First-principles data

Compound & Space group & Method & Result \\
\hline
Ca2Pt3Au4 & Fmmm & DFT-r2SCAN & mean Bader effective charge Q$_{B}$ of Ca 1.46 e; mean Bader effective charge Q$_{B}$ of Pt -0.47 e; mean Bader effective charge Q$_{B}$ of Au -0.38 e \\
Ba$_{2}$Pt$_{3}$Zn$_{6}$ & P-62m, #189 & DFT-r2SCAN & cell volume per atom 21.0 A^3/atom \\